Within r²SCAN+rVV10//rev-vdW-DF2, HCOOH(ads) → HCOO(ads) + H(ads) on Ru(0001) at a PhEt precoverage of 1.3 nm⁻² (1.59 nm² cell, PhEt: ethylbenzene) (remark: the same calculation in rev-vdW-DF2 missed its lab check on clean surfaces' barriers; any barrier to entering the layer is left out) is found to have a transition-state energy referenced to the vapour-phase reactant of -0.68 eV.

Within optB88-vdW//rev-vdW-DF2, the elementary step SiF2* → SiF* + F* on O-covered Mo(110) with 10.7 preadsorbed O atoms per nm² (slab area 1.12 × 10⁻¹⁴ cm² per cell) (remark: the same calculation in rev-vdW-DF2 missed its lab check on clean surfaces' barriers; the layer has a lower arrangement that the search missed; the layer rearranges into a higher form than its reference, and a lower one may exist; any barrier to entering the layer is left out) is found to have a transition-state energy referenced to the vapour-phase reactant of -0.86 eV.

Within rev-vdW-DF2, the reaction Ir(EtCp)(chd)* → Ir(cyclo[CH2CHCHCHCHCH])(EtCp)* + H* on Ir(111) precovered with 7.4 O per nm² (1.61 nm² cell, chd: 1,3-cyclohexadiene) (remark: this method missed its lab check on clean surfaces' barriers; any barrier to entering the layer is left out) is found to have a transition-state energy referenced to the vapour-phase reactant of -0.70 eV.

the reaction Al(acac)(CH3)2* → Al(acac)(CH3)* + CH3* on Rh(211) (acac: acetylacetonate) was studied in RPBE//rev-vdW-DF2 (remark: an earlier saddle may be higher), where its transition-state energy referenced to the vapour-phase reactant equals 0.24 eV.